Crystal  Case  Theory  Remark  Harmonic frequency [cm⁻¹]  Band position with Morse anharmonic correction [cm⁻¹]  Harmonic frequency of the deuterated isotopologue (D replacing H) [cm⁻¹]
α-cristobalite SiO2(101) slab bearing 4.9 single silanols (≡Si-OH) per square nanometer of surface  band of the symmetric C-H stretch of CH3 bonded to O (one mode per cell) at the reacting site after the step O-H* + SiMe3(OMe) → O-SiMe2(OMe)* + CH4, 1.6 nm² cell  r2SCAN+rVV10  such values missed their lab check in r2SCAN+rVV10; the product may have lower forms  3006  2876  2152